Within r²SCAN+rVV10, K3SbO in P-1 is found to have a volume of 29.8 A^3/atom. Mo12Mg7Rb2O32 in P3m1 was studied in DFT (r2SCAN), where its volume equals 12.0 A^3/atom. Within r²SCAN+rVV10, Cs6TlPb5Br18 in P-1 is found to have a volume of 39.0 A^3/atom. Within r²SCAN+rVV10, MgAl2Ge4As2Te2 in P-3m1 is found to have a volume of 24.8 A^3/atom. La5V2O12 in C2 was studied in r²SCAN+U, where its volume equals 15.1 A^3/atom. Cs2MgBeAs2 in Ibam was studied in optB86b-vdW, where its volume equals 27.4 A^3/atom. Within DFT (r2SCAN), GeSiS4 in I-4 is found to have a volume of 23.3 A^3/atom. Within DFT (r2SCAN), Co2BaGe2 in I4/mmm is found to have a volume of 20.2 A^3/atom. Hf3Sc2 in Cmcm was studied in DFT (PBEsol), where its volume equals 22.2 A^3/atom. Ta55Sb8Se10 in C2 was studied in DFT (r2SCAN), where its volume equals 20.1 A^3/atom. Ni7Yb3B2 in P63/mmc was studied in DFT (r2SCAN), where its volume equals 12.8 A^3/atom. Within r²SCAN+rVV10, LiAlC2O6 in R-3 is found to have a volume of 8.5 A^3/atom. Within DFT (r2SCAN), Al8Be4Mg4LaSr2NaN16 in I-4 (spin polarisation off) is found to have a volume of 11.2 A^3/atom. ZrLuBa2HO5 in I4mm was studied in DFT (r2SCAN), where its volume equals 15.5 A^3/atom. Within r²SCAN+rVV10, Y2La2CsTe5 in R-3m is found to have a volume of 34.9 A^3/atom. SnMgCs2Se4 in I-42m was studied in r²SCAN+rVV10, where its volume equals 32.4 A^3/atom.